When BaAgAuSiTe4 in C2 is calculated with r2SCAN+SOC (remark: The undoped crystal's own electrons and holes change the coefficient by 10 μV/K or more up to 10¹⁸ per cm³ at 300 K, up to 10¹⁹ at 600 K and up to 10¹⁹ at 900 K, and the second set's often at heavier doping and lower temperature too. Those values hang on the gap, and on giving electrons and holes the same relaxation time. r2SCAN usually makes a gap too narrow. HSE06 gives these bands a gap of 0.44 eV), the intrinsic conductivity per relaxation time σ/τ at room temperature along the least conductive axis is 0.010 ×10¹⁸ per Ω m s, the intrinsic conductivity per relaxation time σ/τ at 600 K along the least conductive axis is 0.30 ×10¹⁸ per Ω m s and the intrinsic conductivity per relaxation time σ/τ at 900 K along the least conductive axis is 1.1 ×10¹⁸ per Ω m s.
When GaAl2N3 in Cc is calculated with DFT-r2SCAN, the peak center of the strongest Raman line is 664 cm⁻¹, the area fraction of the most intense Raman line in per cent is 17, the absolute Raman efficiency of the dominant peak is 19 ×10⁻⁹ per cm per sr, the Raman scattering efficiency integrated over the whole spectrum is 110 ×10⁻⁹ per cm per sr and the Tr(ε_∞)/3 is 4.61.
When Sm4O4Se3 in Amm2 is calculated with DFT-r2SCAN, the vibrational Helmholtz free energy at 50 K is 43 meV per atom, the vibrational Helmholtz free energy at 100 K is 40 meV per atom, the vibrational Helmholtz free energy at 200 K is 23 meV per atom, the vibrational Helmholtz free energy at 298 K is -2 meV per atom, the vibrational Helmholtz free energy at 600 K is -121 meV per atom and the vibrational Helmholtz free energy at 1000 K is -337 meV per atom.
When In4Te3 in Pnnm (calculated at 300 K) is calculated with r2SCAN+rVV10, the median mean free path of heat-carrying phonons is 29 nm, the median group velocity of heat-carrying phonons is 1.4 km s⁻¹ and the median heat-carrier lifetime is 18 ps.
We ran r2SCAN+U on Ca2TaWO6 in P2_1/c (calculated at 300 K) and found that its cubic-to-harmonic force ratio in percent at classical thermal displacements is 16, its percentage contribution of four-phonon processes to the scattering of heat-carrying phonons is 8 and its coherences' conductivity κ_C as a percentage of total lattice thermal conductivity is 8.
We ran DFT-r2SCAN on CsNdP4O12 in P2_1 (remark: signs depend on the cell's orientation) and found that its piezoelectric strain tensor component d34 is -0.6 pC/N and its piezoelectric strain tensor component d36 is -3.1 pC/N.
When wurtzite LaN is calculated with DFT-r2SCAN (remark: signs depend on the cell's orientation), the electronic term of the EO tensor element r33 is -3.35 pm/V, the electronic term of the EO tensor element r13 is 1.27 pm/V and the electronic term of the EO tensor element r51 is 1.31 pm/V.
We ran HSE06+SOC on electrons in Ba4ZrTi3O12 in R-3m and found that its thermopower at room temperature for a doping level of 1e+18 cm⁻³ is -453 μV K⁻¹, its thermopower at room temperature for a doping level of 1e+19 cm⁻³ is -260 μV K⁻¹, its thermopower at room temperature for a doping level of 1e+20 cm⁻³ is -100 μV K⁻¹ and its thermopower at room temperature for a doping level of 1e+21 cm⁻³ is -41 μV K⁻¹.
We ran DFT-r2SCAN on ZnTe6O13 in R-3 and found that its shortest Te–O bond length is 1.86 Å and its shortest Zn–O bond length is 2.07 Å.
We ran r2SCAN+U on BiWO4 in Cmcm and found that its heat of formation is -1.86 eV/atom.
We ran DFT-r2SCAN on NiAs-type ScTe and found that its resistivity ρ at 300 K is 44.0 uOhm cm.
When electrons in the conduction band of ScNbO4 in Pnc2 is calculated with r2SCAN+SOC, the thermopower at 600 K for a doping level of 1e+18 cm⁻³ is -789 μV K⁻¹, the thermopower at 600 K for a doping level of 1e+19 cm⁻³ is -591 μV K⁻¹, the thermopower at 600 K for a doping level of 1e+20 cm⁻³ is -394 μV K⁻¹ and the thermopower at 600 K for a doping level of 1e+21 cm⁻³ is -204 μV K⁻¹.